gaseous TaCl3, name: tantalum trichloride; ωB97M-V//ωB97X-D3(BJ) (remark: not checked against measurements; a ground state's spin is unsure; spin-contaminated); vertical ionization energy 7.82 eV; IE_ad 7.69 eV; vertical electron affinity 1.05 eV; adiabatic electron affinity (EA_a) 1.27 eV
the gas-phase dissociative electron attachment e⁻ + GaHMeCl → GaHMe⁻ + Cl; PBE0-D3(BJ)//ωB97X-D3(BJ) (remark: not checked against measurements); thermodynamic energy threshold E_thr at 0 K 3.64 eV
(110) slab in vacuum with 4 cation layers cleaved from bulk α-PbO2-type SnO2 (space group Pbcn), indexed on a 4.7 × 5.7 × 5.2 Å cell, bare; r2SCAN+rVV10 (remark: not checked against measurements); mean bond length in cation plane 1 from each surface, averaged over both sides 2.047 angstrom; mean bond length in cation plane 2 from each surface, averaged over both sides 2.059 angstrom
rocksalt-structured Ga0.75Sc0.25N with substitutional In at a cation fraction of 8.33%, stress-free, one quasi-random Ga32Sc12In4N48 cell; GGA-PBEsol (remark: the same calculation in r2SCAN+rVV10 missed its lab check); relative energy with respect to the wurtzite phase 432.9 meV per formula unit
α-cristobalite SiO2(101) with 2.4 OSiMe3 and 2.4 OH per nm², surface O atom (bonded to Si, and to O of the adsorbate; 5.5 Å below the adsorbate-free surface's top heavy atom) beside adsorbed atomic O, coverage 0.61 per nm²; r2SCAN+rVV10 (remark: one of several forms of this termination; at best metastable, as a reacted form is lower; a bond of the surface opens); oxygen–silicon bond length 1.66 angstrom; d(O–O) to the adsorbate 1.49 angstrom
N2H4 adsorbed on Ir(111) with a precoverage of 3.9 NH nm⁻², 1.03 nm² cell; r2SCAN+rVV10//rev-vdW-DF2 (remark: the same calculation in rev-vdW-DF2 missed its lab check on clean surfaces; the layer has a lower arrangement that the search missed; the search may have missed a lower arrangement of the layer); ΔE_ads (negative for stable adsorption) -1.46 eV; shift in adsorption energy vs. the clean surface (positive if weaker) 0.53 eV
4H-SiC(0001) surface with each topmost Si atom terminated by one H atom, etch step (*C)3SiH + HF(g) → (*C)2SiHF + *CH (HF breaking the Si-C back bond), 0.98 nm² cell; HSE06-D3(BJ)//r2SCAN+rVV10 with a ωB97M-V cluster correction (remark: r2SCAN+rVV10 missed its lab check on barriers; on the hexagonally stacked one of this polytype's two terraces); barrier height ΔE‡ above the adsorbed pre-reaction complex 2.40 eV; ΔE‡ measured from the separated reactants 2.30 eV; E_a,rev 1.75 eV
α-MoSi2 (I4/mmm), Mo on Si's site; r²SCAN (remark: not checked against measurements); relaxation volume 7.1 Å^3; change in total magnetic moment due to the defect 1.1 μB; slope of the defect formation energy versus biaxial strain in the (001) plane (tensile positive) -144 meV/%; strain derivative of the defect formation energy under uniaxial tension along [100] -55 meV/%
gas-phase reaction cyclo[C(CH3)(SiI3)CHCHCHCH] → cyclo[CHCHCHCHCI(CH3)] + SiI2; ωB97M(2)//PBE0-D3(BJ) (remark: not checked against measurements); ΔH_r(T = 298 K) 276.5 kJ/mol
amorphous In-Ga-Zn-O (In:Ga:Zn = 2:2:1), O atom (bonded to 1 In, 1 Ga and 2 Zn at 1.88 to 2.16 Å), defect-free, quenched sample 2; LAK on r2SCAN geometries (remark: such values missed their lab check; a learned potential made the glass); ¹⁷O QCC (C_Q) 2.05 MHz
a-InGaZnO4 (cooling rate 270 K/ps), O atom (bonded to 3 Zn; to 1 In and 3 Zn without the defect; 2.92 Å from the defect) at an O vacancy holding one H (charge -1; as H on metal; the missing O was bonded to 1 In and 3 Zn; nearest metals In at 1.6 Å, In at 1.8 Å, Zn at 2.0 Å, Zn at 3.6 Å and In at 3.9 Å); HSE06 on r2SCAN geometries (remark: such values missed their lab check; a learned potential made the glass; metals trap two of the electrons, and in HSE06 such forms are almost never as stable as charge +1; includes a lasting rearrangement of the glass); ¹⁷O QCC (C_Q) 4.94 MHz
rock salt GaN with Mg on 4.17% of the cation sites and Zr on 4.17% of the cation sites, stress-free, one quasi-random Ga44Mg2Zr2N48 cell; GGA-PBEsol (remark: the same calculation in r2SCAN+rVV10 missed its lab check); relative energy with respect to the wurtzite phase 725.7 meV per formula unit
*CH3C(CH)CH3 → *CH3C(C)CH3 + *H over Mo(110); harmonic transition-state theory on r2SCAN+rVV10//rev-vdW-DF2 (remark: the same calculation in rev-vdW-DF2 missed its lab check on barriers); log10 k_fwd (s⁻¹) at 200 °C 9.8; log10 k_fwd (s⁻¹) at 300 °C 10.6; log10 k_fwd (s⁻¹) at 400 °C 11.1; log10 of the reverse rate constant in s⁻¹ at 300 °C, per site at unit coverages 4.8
bare Rh(111), etch step HF(g) → F (on 3 Rh) + H (on 3 Rh) (HF breaking its H-F bond), 0.99 nm² cell; transition-state theory on rev-vdW-DF2//r2SCAN+rVV10 (remark: not checked against measurements; its electronic state is in doubt; r2SCAN+rVV10's magnetism here may be an artefact); log10 of the pseudo-first-order rate constant in s⁻¹ per free site, from the gas at 1 Torr and 25 °C -1.0; log10 of the pseudo-first-order rate constant in s⁻¹ per free site, from the gas at 1 Torr and 250 °C 0.9; log10 of the pseudo-first-order rate constant in s⁻¹ per free site, from the gas at 1 Torr and 600 °C 2.1; lg(k/s⁻¹) at 25 °C, reactant already adsorbed 4.7; lg(k/s⁻¹) at 250 °C, reactant already adsorbed 7.5
atomic C adlayer on Al-terminated Al3Ti(110), 1.4 nm² cell; rev-vdW-DF2 (remark: the surface itself rearranges; lies above a mixture of thinner and denser layers in rev-vdW-DF2; may be far too high, as forms that rebuild the surface were set aside); work function at a coverage of 8.6 per nm² 4.08 eV
Ti at the Ir/TiN coincidence interface (Ir(111) ∥ TiN(111), Ti-terminated), one solute atom per 1.02 nm², matched at 16:13 surface cells, rotated by 13.9°, TiN strained by 0.8% and 0.8%; RPBE (remark: the same calculation in r2SCAN missed its lab check; an idealized interface, with no sites tried inside the TiN; the conductor would break within itself first); Rice-Wang change in cleavage work per impurity atom (negative when embrittling), impurity left on the TiN side of the cleaved interface 3.19 eV